Calculated properties

low-density amorphous InGaZnO₄ (5.53 g/cm³), Ga atom (bonded to 4 O; to 5 O without the defect; 2.80 Å from the defect) at an O vacancy holding two H (charge +2; as one H on metal and a hydroxyl; the missing O was bonded to 1 Ga and 2 Zn; nearest metals Ga at 2.1 Å, Zn at 2.2 Å, Zn at 2.5 Å, Zn at 3.3 Å and Ga at 3.9 Å) / HSE06 on r2SCAN geometries (remark: such values missed their lab check; a learned potential made the glass) / quadrupole interaction constant C_Q of the ⁷¹Ga nucleus 20.0 MHz
amorphous ternary oxide containing gallium and zinc in a mole ratio of 2 to 1, Ga atom (bonded to 4 O at 1.82 to 1.93 Å) (the higher in coupling of 2 such), melt-quench model no. 2, without defects / LAK on r2SCAN geometries (remark: such values missed their lab check; a learned potential made the glass) / quadrupole interaction constant C_Q of the ⁷¹Ga nucleus 25.4 MHz
amorphous In-Ga-Zn-O (In:Ga:Zn = 1:1:2), Ga atom (bonded to 4 O; 2.81 Å from the defect) at an O vacancy holding two H (charge +2; as one H on metal and a hydroxyl; the missing O was bonded to 1 In and 3 Zn; nearest metals Zn at 2.0 Å, Zn at 2.0 Å, In at 2.1 Å, Zn at 2.4 Å and Zn at 3.6 Å) / HSE06 on r2SCAN geometries (remark: such values missed their lab check; a learned potential made the glass) / quadrupole interaction constant C_Q of the ⁷¹Ga nucleus -29.4 MHz
amorphous Ga-Zn oxide (Ga:Zn = 1:2), Ga atom (bonded to 4 O; 3.87 Å from the defect) at an O vacancy (charge +2; the missing O was bonded to 1 Ga and 2 Zn; nearest metals Zn at 2.5 Å, Zn at 2.5 Å, Ga at 2.9 Å, Ga at 3.1 Å and Ga at 3.4 Å) / r2SCAN (remark: such values missed their lab check; a learned potential made the glass; includes a lasting rearrangement of the glass) / quadrupole interaction constant C_Q of the ⁷¹Ga nucleus -21.9 MHz / asymmetry parameter of the nuclear quadrupole interaction 0.82
non-crystalline Ga₂O₃, Ga atom (bonded to 4 O at 1.83 to 1.90 Å) (the lower in coupling of 2 such), melt-quench model no. 1, without defects / r2SCAN with semicore states (remark: such values missed their lab check; a learned potential made the glass) / quadrupole interaction constant C_Q of the ⁷¹Ga nucleus -28.5 MHz
amorphous In-Ga-Zn oxide (In:Ga:Zn = 1:1:4), Ga atom (neighbours O at 1.80, 1.82 and 1.84 Å; H at 1.71 Å; nearest metal Zn at 2.89 Å; 1.71 Å from the defect) at an O vacancy holding one H (charge +1; as H on metal; the missing O was bonded to 1 Ga and 2 Zn; nearest metals Zn at 1.9 Å, Ga at 1.9 Å, Zn at 2.3 Å, Zn at 3.5 Å and In at 3.6 Å) / HSE06 on r2SCAN geometries (remark: such values missed their lab check; a learned potential made the glass) / quadrupole interaction constant C_Q of the ⁷¹Ga nucleus -17.8 MHz / asymmetry parameter of the nuclear quadrupole interaction 0.80
amorphous In-Ga-Zn-O (In:Ga:Zn = 2:3:1), Ga atom (bonded to 4 O; 3.13 Å from the defect) at an O vacancy holding one H (charge +1; as H on metal; the missing O was bonded to 1 In and 2 Ga; nearest metals Ga at 1.7 Å, In at 2.0 Å, Ga at 2.8 Å, Ga at 2.9 Å and Ga at 3.3 Å) / LAK on r2SCAN geometries (remark: such values missed their lab check; a learned potential made the glass) / quadrupole interaction constant C_Q of the ⁷¹Ga nucleus -22.4 MHz
amorphous In-Ga-Zn-O (In:Ga:Zn = 1:2:1), Ga atom (bonded to 4 O; 3.08 Å from the defect) at an O vacancy holding one H (charge -1; as H on metal; the missing O was bonded to 1 In, 2 Ga and 1 Zn; nearest metals Ga at 1.6 Å, In at 1.8 Å, Ga at 2.1 Å, Zn at 2.6 Å and Zn at 3.6 Å) / HSE06 on r2SCAN geometries (remark: such values missed their lab check; a learned potential made the glass; metals trap two of the electrons, and in HSE06 such forms are almost never as stable as charge +1) / quadrupole interaction constant C_Q of the ⁷¹Ga nucleus 18.7 MHz